Computed values

- K2Mn3S4 (P2/c), neutral interstitial K, supercell size: 36 atoms: r2SCAN+rVV10 (remark: not the ground state) total magnetization of the cell 59 μB, maximum atom-resolved spin moment 4.337 μB